When S2Sb2Te [C2/m] is calculated with rev-vdW-DF2, the volume per atom is 27.8 Å^3/atom.